Computed values

Within r²SCAN, a Zn atom (bonded to 4 O; 2.57 Å from the defect) at interstitial H (charge -1; as a hydroxyl; nearest metals Ga at 2.4 Å, In at 2.5 Å, Zn at 2.6 Å, In at 2.6 Å and Ga at 3.5 Å) in amorphous InGaZnO4 (cooled at 3 K/ps) (remark: such values missed their lab check; a learned potential made the glass; metals trap two of the electrons, and in HSE06 such forms are almost never as stable as charge +1; includes a lasting rearrangement of the glass) is found to have a ⁶⁷Zn quadrupole coupling C_Q (eQV_zz/h) of 23.5 MHz and an asymmetry parameter of the nuclear quadrupole interaction of 0.59.